DFT results

DFT-r2SCAN gives Cu4ZnAl (C2/m, #12) ((100) biaxial strain, ε = -0.75%) (remark: doubtful: it relaxed to a cell whose proportions differ from the given one's by over 8%) a density of states within about 0.2 eV of the Fermi level of 0.250 states/eV per atom, an energy relative to the unstrained cell of 0.631 meV/atom and a mean in-plane stress, positive in tension of -1.162 GPa.
GFN1-xTB (tight binding) predicts that 2H-niobium disulfide (remark: doubtful: it relaxed to a cell whose proportions differ from the given one's by over 8%) has a density of states within about 0.2 eV of the Fermi level of 1.387 states/eV per atom.
SCAN predicts that germanium telluride (Cmc21, #36) has a density of states within about 0.2 eV of the Fermi level of 0.194 states/eV per atom and a mean Fermi velocity of 5.546 10⁵ m/s.
optPBE-vdW gives RuCuBi2O6 (R3, #146) (P = 4 GPa) (remark: not the ground state) a density of states within about 0.2 eV of the Fermi level of 0.391 states/eV per atom, a spin polarisation near the Fermi level of 1.40 % and a largest spin moment on one atom of 1.466 μB.
DFT-PBEsol gives Ru4NiPdAl4 (Amm2) a density of states within about 0.2 eV of the Fermi level of 1.094 states/eV per atom.
HSE12 predicts that Zr2AlO (P63/mmc, #194) has a density of states within about 0.2 eV of the Fermi level of 0.376 states/eV per atom.
vdW-DF3-opt2 gives CaY2SnN (P4/mmm, #123) a density of states within about 0.2 eV of the Fermi level of 0.421 states/eV per atom.
r²SCAN+D3(BJ) predicts that MgCd2Te3 (P-3m1, #164) has a density of states within about 0.2 eV of the Fermi level of 0.273 states/eV per atom.